formula, symmetry, functional, result
hexagonal Al3Ge2Mg3Zn, "P-62m, #189", r2SCAN, unscreened intraband plasma energy 4.28 eV; lowest plasmon energy ħω_pl 14.88 eV; solar absorptance of an opaque sample 36 %; T_lum (film thickness 10 nm) 9 %; hyperbolic window width 0.00 eV; ⟨ε2^inter⟩ (800–2500 nm) 31
HfTiSnC, P-3m1, r2SCAN, "unscreened intraband plasma energy 4.50 eV; minimum principal-axis bare plasma energy ħω_p,min 2.81 eV; lowest plasmon energy ħω_pl 16.81 eV; solar absorptance of an opaque sample 47 %; T_lum (film thickness 10 nm) 26 %; hyperbolic window width 0.00 eV"
Mg6Au10Zn, P-31m, r2SCAN, "unscreened intraband plasma energy 6.21 eV; minimum principal-axis bare plasma energy ħω_p,min 6.11 eV; LSPR quality factor −ε′/ε″ (λ = 633 nm) 2.0; solar absorptance of an opaque sample 18 %; T_lum (film thickness 10 nm) 29 %; hyperbolic window width 0.00 eV"
tetragonal CaNbRu, "P4/nmm, #129", r2SCAN, "unscreened intraband plasma energy 3.19 eV; minimum principal-axis bare plasma energy ħω_p,min 1.85 eV; lowest plasmon energy ħω_pl 12.47 eV; solar absorptance of an opaque sample 50 %; T_lum (film thickness 10 nm) 28 %; hyperbolic window width 0.00 eV"
Mg3Pd2PtIn3, P-62m, r2SCAN, "unscreened intraband plasma energy 5.10 eV; minimum principal-axis bare plasma energy ħω_p,min 5.00 eV; lowest plasmon energy ħω_pl 11.36 eV; LSPR quality factor −ε′/ε″ (λ = 633 nm) 0.78; solar absorptance of an opaque sample 31 %; T_lum (film thickness 10 nm) 28 %"
tetragonal AlMo2Sc, "P4mm, #99", r2SCAN, "unscreened intraband plasma energy 3.22 eV; minimum principal-axis bare plasma energy ħω_p,min 1.98 eV; lowest plasmon energy ħω_pl 16.93 eV; solar absorptance of an opaque sample 43 %; T_lum (film thickness 10 nm) 13 %; hyperbolic window width 0.00 eV"
monoclinic Ag4Al5Zn2, "C2/m, #12", r2SCAN, "unscreened intraband plasma energy 5.64 eV; minimum principal-axis bare plasma energy ħω_p,min 5.26 eV; lowest plasmon energy ħω_pl 11.96 eV; LSPR quality factor −ε′/ε″ (λ = 633 nm) 0.27; solar absorptance of an opaque sample 30 %; T_lum (film thickness 10 nm) 11 %"
tetragonal CuIn8, "I4/mmm, #139", r2SCAN, "unscreened intraband plasma energy 8.49 eV; minimum principal-axis bare plasma energy ħω_p,min 8.41 eV; lowest plasmon energy ħω_pl 11.24 eV; LSPR quality factor −ε′/ε″ (λ = 633 nm) 2.8; solar absorptance of an opaque sample 10 %; T_lum (film thickness 10 nm) 15 %"
tetragonal Al5Ru, "I4/mcm, #140", r2SCAN, unscreened intraband plasma energy 3.55 eV; lowest plasmon energy ħω_pl 17.95 eV; solar absorptance of an opaque sample 47 %; T_lum (film thickness 10 nm) 22 %; hyperbolic window width 0.00 eV; ⟨ε2^inter⟩ (800–2500 nm) 25
Ca3RhIn2, C2/c, r2SCAN, "unscreened intraband plasma energy 2.56 eV; minimum principal-axis bare plasma energy ħω_p,min 2.15 eV; lowest plasmon energy ħω_pl 10.30 eV; LSPR quality factor −ε′/ε″ (λ = 633 nm) 0.15; solar absorptance of an opaque sample 45 %; T_lum (film thickness 10 nm) 30 %"
Sc2Zr3, R-3m, r2SCAN, "unscreened intraband plasma energy 3.44 eV; minimum principal-axis bare plasma energy ħω_p,min 2.73 eV; lowest plasmon energy ħω_pl 7.32 eV; LSPR quality factor −ε′/ε″ (λ = 633 nm) 0.26; solar absorptance of an opaque sample 38 %; T_lum (film thickness 10 nm) 28 %"
tetragonal AgLaZr2, "P4mm, #99", r2SCAN, "unscreened intraband plasma energy 3.69 eV; minimum principal-axis bare plasma energy ħω_p,min 3.11 eV; lowest plasmon energy ħω_pl 12.13 eV; LSPR quality factor −ε′/ε″ (λ = 633 nm) 0.27; solar absorptance of an opaque sample 35 %; T_lum (film thickness 10 nm) 21 %"
monoclinic Nb2NiS2Se4, "C2/m, #12", r²SCAN+rVV10, "unscreened intraband plasma energy 2.21 eV; minimum principal-axis bare plasma energy ħω_p,min 0.35 eV; lowest plasmon energy ħω_pl 9.02 eV; solar absorptance of an opaque sample 62 %; T_lum (film thickness 10 nm) 38 %; hyperbolic window width 0.12 eV"
tetragonal OSc2TiZn, "P4/mmm, #123", r2SCAN, "unscreened intraband plasma energy 1.96 eV; minimum principal-axis bare plasma energy ħω_p,min 1.90 eV; lowest plasmon energy ħω_pl 8.35 eV; solar absorptance of an opaque sample 48 %; T_lum (film thickness 10 nm) 25 %; hyperbolic window width 0.00 eV"
monoclinic In3La4Ni2, "P2/m, #10", r2SCAN, "unscreened intraband plasma energy 2.78 eV; minimum principal-axis bare plasma energy ħω_p,min 2.07 eV; lowest plasmon energy ħω_pl 11.90 eV; LSPR quality factor −ε′/ε″ (λ = 633 nm) 0.06; solar absorptance of an opaque sample 42 %; T_lum (film thickness 10 nm) 24 %"
tetragonal As4Ca2Cu3Pd, "P-4m2, #115", r2SCAN, "unscreened intraband plasma energy 4.27 eV; minimum principal-axis bare plasma energy ħω_p,min 3.41 eV; lowest plasmon energy ħω_pl 15.06 eV; LSPR quality factor −ε′/ε″ (λ = 633 nm) 0.15; solar absorptance of an opaque sample 42 %; T_lum (film thickness 10 nm) 50 %"